{"compound": "adlayer of tmeda on Si-terminated CoSi2(111)", "system": "1.12 nm² cell, tmeda: tetramethylethylenediamine", "method": "optB88-vdW//rev-vdW-DF2", "remark": "not checked against measurements", "mean adsorption energy per adsorbate at 0.9 per nm² (negative values mean binding) [eV]": -1.70, "mean adsorption energy per adsorbate at 1.8 per nm² (negative values mean binding) [eV]": -1.44, "mean adsorption energy per adsorbate at 2.7 per nm² (negative values mean binding) [eV]": -1.42}
{"compound": "neutral B atom interacting with a neutral Fe atom in vacuum", "system": "lowest electronic state found, spin-unrestricted", "method": "scalar-relativistic r2SCAN", "number of spin-up minus spin-down electrons with the atoms 0.8 Å apart": 1, "number of spin-up minus spin-down electrons with the atoms 0.9 Å apart": 1, "number of spin-up minus spin-down electrons with the atoms 1 Å apart": 1, "number of spin-up minus spin-down electrons with the atoms 1.1 Å apart": 1, "number of spin-up minus spin-down electrons with the atoms 1.2 Å apart": 1, "number of spin-up minus spin-down electrons with the atoms 1.3 Å apart": 1}
{"compound": "gas-phase reaction Ru(cymene) + Si(NH2)4 → RuH(NHSi(NH2)3)(cymene)", "system": "second reactant: a molecular model of an amino group; surface modeled: silicon nitride; cymene: p-cymene", "method": "ωB97X-D3(BJ) (ωB97X-V for some structures)", "remark": "another of the model's groups binds in the highest saddle, which may lie too low", "ΔS‡(298 K, 1 bar) from separated reactants on the triplet surface [J/(mol K)]": -170.3, "zero-point correction to the triplet barrier height measured from the separated reactants [kJ/mol]": -8.8}
{"compound": "wurtzite AlN", "system": "C_N–V_N center, charge -1, spin 1/2, about Cs symmetry, nucleus: N with 4 Al at 1.87 to 1.89 Å, 4.49 Å from the atom with the most spin", "method": "DFT-HSE06", "smallest-magnitude principal value of the ¹⁴N hyperfine tensor [MHz]": 22.5, "principal component of A(¹⁴N) with the second-largest magnitude [MHz]": 22.7, "largest-magnitude principal component of the nitrogen-14 hyperfine interaction [MHz]": 29.9, "part of the ¹⁴N hyperfine constant a_iso due to core-electron spin polarization [MHz]": -1.93}
{"compound": "Cu", "space_group": "Fm-3m", "system": "W substituting for Cu at the (111) coherent twin boundary", "method": "DFT-r2SCAN", "remark": "this method missed its lab check", "change in fault energy per 1% of sites, estimated for a dilute random solid solution [mJ/m²]": 2.3}
{"compound": "C", "space_group": "Fd-3m", "system": "O on C's site next to Sn on C's site, charge -2, atom: Sn with 1 O at 1.82 Å and 7 C at 1.93 to 2.55 Å, part of the defect", "method": "PBEsol ΔSCF on r2SCAN geometries", "remark": "such values missed their lab check, which had only other elements", "Sn 3d core-level binding energy shift relative to substitutional Sn on the C site in charge state 0 [eV]": -2.43}
{"compound": "gas-phase reaction Zn(NHtBu)2 → Zn(NHtBu) + NHtBu", "method": "ωB97M-V//PBE0-D3(BJ)", "remark": "not checked against measurements", "reaction enthalpy for bond cleavage at 298 K [kJ/mol]": 332.6, "ΔGr at 298 K and 1 bar [kJ/mol]": 274, "ΔGr at 500 K and 1 bar [kJ/mol]": 231, "ΔGr at 700 K and 1 bar [kJ/mol]": 189}
{"compound": "deprotonation of C2H9N2⁺ to C2H8N2 and H⁺ in aqueous solution", "system": "ligand, in any protonation state: ethylenediamine", "method": "r2SCAN-D4/SMD//B3LYP-D4 with no outer waters and a literature proton hydration energy", "remark": "the same calculation in ωB97M-V/SMD missed its lab check; the method's mean absolute error on like measurements is 3.4 log units", "−log₁₀ Ka (T = 25 °C)": 10.3}
{"compound": "Ge–Ge bond rupture on OH⁻ attack in aqueous medium (germanium represented by the cluster Ge(GeH3)2(OH)–GeH3)", "system": "3 further explicit waters, etchant at 1 mol/L, associative path", "method": "ωB97M-V/SMD//B3LYP-D4", "remark": "this method missed its lab check", "reactant complex (RC) electronic energy relative to infinitely separated reactants [kJ/mol]": -55.2, "E_elec rel. to isolated reactants (TS1, Ge-O formation/H transfer) [kJ/mol]": -24.2, "electronic energy of adduct IM1 with respect to the separated reactants [kJ/mol]": -36.1, "Eel(TS2, Ge–Ge breaking) − Eel(separated reactants) [kJ/mol]": -7.9, "ΔE_elec of INT2 (bond broken, new group on the center) vs. separated reactants [kJ/mol]": -13.1, "electronic energy of TS3 (H transfer) relative to the separated reactants [kJ/mol]": 30.2}
{"compound": "a single Zr adatom on monolayer MoS2", "method": "DFT-PBEsol", "remark": "the same calculation in r2SCAN+rVV10 missed its lab check on metal adatoms; the adatom is metastable, as it's lower once it enters or rearranges the surface", "energy of adsorption from the free atom (negative for stable adsorption) [eV]": -3.685}
{"compound": "gas-phase dissociative ionization e⁻ + Se(OMe)2 → Se(OMe) + OCH3⁺ (rearranged) + 2 e⁻", "method": "B2GP-PLYP-D3(BJ)//ωB97X-D3(BJ)", "remark": "not checked against measurements", "thermochemical threshold at 0 K [eV]": 9.58}
{"compound": "reaction Ir(acac)(CO)* → Ir(CO)* + acac* on Si-terminated IrSi(011) (axes b < a < c)", "system": "acac: acetylacetonate", "method": "rev-vdW-DF2", "remark": "this method puts whole depositions too far uphill", "energy of reaction with all species adsorbed separately [eV]": 0.18}
{"compound": "Mo", "space_group": "Im-3m", "system": "in hydrostatic tension", "method": "RPBE", "mean stress σm in hydrostatic tension at 0.8% mean normal strain [GPa]": 5.64, "mean stress σm in hydrostatic tension at 2% mean normal strain [GPa]": 13.0, "mean stress σm in hydrostatic tension at 4% mean normal strain [GPa]": 22.7}
{"compound": "hydroxylated β-Ga2O3(010), with 5.8 terminal OH and 5.8 bridging OH per nm²", "system": "surface O atom (bonded to H and Ga; accepting 2 H bonds from O, donating an H bond to O; 0.2 Å below the surface's top heavy atom; one of 6 alike)", "method": "r2SCAN ΔSCF on r2SCAN+rVV10 geometries", "remark": "its lab check passed, but had no case like this", "EB(O 1s) (E_vac = 0, calibrated to one experimental line) [eV]": 536.30, "O 1s binding energy shift relative to the substrate peak [eV]": 0.56, "O 1s core-level shift excluding final-state screening, relative to the same line of the substrate [eV]": -0.36, "final-state contribution to the O 1s core-level shift relative to the substrate peak [eV]": 0.92}
{"compound": "NbZn16", "space_group": "Cmcm", "method": "r2SCAN+rVV10//rev-vdW-DF2", "remark": "not checked against measurements", "harmonic formation enthalpy at 298 K [eV/atom]": -0.055}
{"compound": "H-terminated Si(001)-(2×1) under +3.0% biaxial strain", "system": "reaction Ge (second layer) + Si (top layer) → Ge (top layer) + Si (second layer) (direct exchange between the top two layers; the two bonded atoms swap places directly, with no adatom or vacancy to help), 2.51 nm² cell", "method": "rev-vdW-DF2//r2SCAN+rVV10", "remark": "not checked against measurements", "Ea [eV]": 3.24, "reverse reaction barrier [eV]": 3.12}
{"compound": "coincidence interface of Mo(110) with O-terminated α-quartz SiO2(0001)", "system": "matched at 17:6 surface cells, rotated by 4.7°, SiO2 strained by -0.9% and -4.3%", "method": "DFT-PBEsol", "remark": "the same calculation in r2SCAN missed its lab check; an idealized interface; the partner is strained, as a thick film wouldn't be; the partner has distorted; the bare oxygen-rich face may have a lower form", "adhesion energy [J m⁻²]": 5.83, "W_sep, each face keeping its interfacial atoms [J m⁻²]": 5.93}
{"compound": "amorphous SiO2 surface bearing 4.1 OH groups per nm²", "system": "reaction OH* + OctSH → C8H17S* + H2O (OctSH = 1-octanethiol), 2.90 nm² cell, gas at 10 Pa", "method": "transition-state theory on r2SCAN+rVV10", "remark": "this method missed its lab check on sticking probabilities; one patch of a glass that a learned potential made; the slab has a lower form", "log10 of the site-normalised net rate (s⁻¹) at 150 °C, parallel reactions not considered": -11.9, "log10 of the site-normalised net rate (s⁻¹) at 250 °C, parallel reactions not considered": -10.3, "log10 of the site-normalised net rate (s⁻¹) at 350 °C, parallel reactions not considered": -9.2, "log10 of the site-normalised net rate (s⁻¹) at 450 °C, parallel reactions not considered": -8.3}
{"compound": "hydroxylated monoclinic ZrO2(-111), with 4.5 bridging OH per nm²", "system": "reaction OH* + AcOH → OAc* + H2O (AcOH = acetic acid), 1.33 nm² cell, gas at 10 Pa", "method": "transition-state theory on ωB97M-V//r2SCAN+rVV10", "remark": "r2SCAN+rVV10 missed its lab check on sticking probabilities; an upper limit; no saddle was found", "log10 of the reaction probability at 250 °C": 0.0}
{"compound": "HfO2 on InAs(001) with In termination", "system": "In atom (bonded to 3 O at 2.18 to 2.21 Å and 2 As at 2.69 to 2.76 Å; 0.3 Å into the InAs from the interface) in a stack", "method": "PBEsol ΔSCF on HSE06 geometries", "remark": "atoms' shifts narrowly missed their lab check; one small model of the interface", "In 3d CLS vs. mean BE inside InAs [eV]": -0.03, "initial-state In 3d binding-energy shift with respect to the average line position in the InAs interior [eV]": -0.38, "final-state (relaxation) component of the In 3d chemical shift referenced to the mean peak position inside the InAs [eV]": 0.35}
{"compound": "gaseous WBr5", "system": "10 Pa in 100 Pa of N2", "method": "unimolecular rate theory on PBE0-D3(BJ)", "remark": "the same calculation in ωB97M-V missed its lab check on main-group rates; spin-orbit coupling is treated only roughly", "log10 of the upper limit to the total single-step unimolecular decomposition rate in s⁻¹ at 100 °C": -11.0, "log10 of the upper limit to the total single-step unimolecular decomposition rate in s⁻¹ at 200 °C": -5.3, "log10 of the upper limit to the total single-step unimolecular decomposition rate in s⁻¹ at 300 °C": -1.8, "log10 of the upper limit to the total single-step unimolecular decomposition rate in s⁻¹ at 400 °C": 0.4, "T at which k_uni,max = 0.01 s⁻¹ (upper bound, all one-step unimolecular decomposition channels) [°C]": 295}
{"compound": "amorphous HfAl2O5", "system": "reaction Hf-O + H2O → Hf-OH + H-O of one molecule with one Hf-O bond, at one 2.07 Å bond picked for a low transition state, with the attacked Hf bonded to 7 O, and the leaving O to 2 Al and 1 Hf at angles of 103° and 104° to the bond, at the transition state", "method": "r2SCAN+rVV10", "remark": "a learned potential made the glass; other bonds change too; the attacked bond doesn't fully break", "imaginary frequency ν‡ with the rest of the glass network frozen [cm⁻¹]": 830, "Hf(attacked)–O(leaving) distance [Å]": 2.01, "Hf···O separation of the attacked centre and the guest molecule's O [Å]": 2.12, "separation between the incoming molecule's O and the transferred H [Å]": 1.12, "internuclear distance r from the migrating H to the leaving-group O [Å]": 1.32}
{"compound": "amorphous 4:1:1 indium-gallium-zinc oxide", "system": "O atom (bonded to 2 In and 1 Ga at 1.88 to 2.13 Å), defect-free, quenched sample 1", "method": "DFT-r2SCAN", "remark": "such values missed their lab check; a learned potential made the glass", "¹⁷O quadrupole coupling C_Q (eQV_zz/h) [MHz]": 4.54, "quadrupolar asymmetry parameter ηQ": 0.18}
{"compound": "ZB InP", "system": "Mn_In defect", "method": "r2SCAN+rVV10 with HSE06 band edges", "remark": "a further charge may be stable; this method missed its lab check", "highest stable charge q [e]": 0.00, "lower limit of the stable charge states [e]": -1}